bare TiN(100), reaction [CH3O3S]* + MoO2Cl2 → Cl* + [CH3O3S]MoO2Cl* at a full inhibitor layer of methanesulfonic acid (bound by MeSO3H → CH3SO3* + ½ H2; 5.6 per nm²), 1.78 nm² cell, gas at 10 Pa by transition-state theory on rev-vdW-DF2//r2SCAN+rVV10 (remark: not checked against measurements; from a constrained structure, not a true saddle; with estimated vibrations) -> base-10 logarithm of the reactive sticking coefficient, 400 °C -38.9
α-cristobalite SiO$_{2}$(101) surface with 4.9 OCH$_{3}$ groups per nm², tricarbonyl(trimethylenemethane)ruthenium adsorbed, surface cell area 1.63 nm² by optB88-vdW//r2SCAN+rVV10 (remark: not checked against measurements) -> ΔE$_{ads}$ for the molecularly adsorbed state (negative = stable) -0.66 eV
non-crystalline HfO$_{2}$ with 6.7 surface OH groups per square nanometer, reaction ZnEt2 → ZnEt* + Et* (ZnEt2 = diethylzinc), A = 1.19 nm², P = 10 Pa by transition-state theory on r2SCAN+rVV10 (remark: this method missed its lab check on sticking probabilities; one patch of a glass that a learned potential made; the product can fall back, so it assumes a further step that takes 1 s; with estimated vibrations) -> log10 of the net turnover frequency in s⁻¹ at 150 °C, neglecting competing reactions -5.5, log10 of the net turnover frequency in s⁻¹ at 250 °C, neglecting competing reactions -7.1, log10 of the net turnover frequency in s⁻¹ at 350 °C, neglecting competing reactions -8.3, log10 of the net turnover frequency in s⁻¹ at 450 °C, neglecting competing reactions -9.1
W(110) (clean surface), TaCl5 adsorbed on a full inhibitor layer of butanethiol (bound by BuSH → C4H9S* + ½ H2; 6.1 per nm²), surface cell area 1.48 nm² by transition-state theory on rev-vdW-DF2//r2SCAN+rVV10 (remark: not checked against measurements; with estimated vibrations) -> log10 of the rate coefficient for molecular desorption in s⁻¹ at 250 °C 12.2
Ru(0001) + (2×2)-O_hcp at θ = 1/4, reaction Ru(EtCp)2 → C14H17Ru* + H* (by C-H scission, with the H going to the surface's O; Ru(EtCp)2 = bis(ethylcyclopentadienyl)ruthenium) at a full inhibitor layer of butanethiol (bound by BuSH → C4H9S* + ½ H2; 5.7 per nm²), A = 1.76 nm², P = 10 Pa by transition-state theory on optB88-vdW//r2SCAN+rVV10 (remark: not checked against measurements; from a constrained structure, not a true saddle; the inhibitors move aside, over an unknown barrier; with estimated vibrations) -> Arrhenius activation energy E$_{a}$ with the adsorbed state as initial state, T = 250 °C 4.95 eV, log10 of the rate constant from the adsorbed state in s⁻¹ at 250 °C -34.2, base-10 logarithm of the reactive sticking coefficient, 250 °C -47.2